1. r-BN (space group R3m), isolated sheet, 4 monolayers: LDA (remark: doubtful) ionization potential (IP) 5.70 eV
2. CuAlCr4S8 (space group F-43m), neutral S vacancy (next to 3 Cr and 1 Cu), 28-atom cell: PBE average outward displacement of the defect's nearest neighbors 0.205 Å, largest displacement magnitude among host-lattice atoms 0.519 Å
3. Zn₃Pb₂SiCl₁₈, isolated sheet: r2SCAN calculated band gap 1.85 eV
4. orthorhombic PdNiSi₂ (space group Pmm2), C(Si) defect (next to 2 Ni, 4 Pd and 4 Si), 6.25% C substitution: PBEsol near-Fermi-level density of states (DOS, window half-width ≈ 0.4 eV) 0.294 states/eV per atom